DFT results

CsCaSbCl6 (P312), +1% biaxial strain in the (0001) plane / MGGAC / median energy of the optical transitions: 8.864 eV
Cu₂CdSiTe₄ (Fmm2) / r²SCAN / median energy of the optical transitions: 3.662 eV
Zn₈SeTe₇ (Pmm2), +1.2% [100]/[001] shear strain / r²SCAN / median energy of the optical transitions: 4.946 eV / energy relative to the unstrained cell: 0.374 meV/atom / shear stress: 0.401 GPa
cubic perovskite TlCaF₃ / MS1 / median energy of the optical transitions: 8.038 eV